First-principles data

- (C2H6OS)(CHBr3) (No. 9): r2SCAN+rVV10 hole mass along an axis tilted 3° from [10−1] 3.5 mₑ, hole mass along an axis tilted 17° from [101] 7.7 mₑ, hole effective mass along the b axis 47 mₑ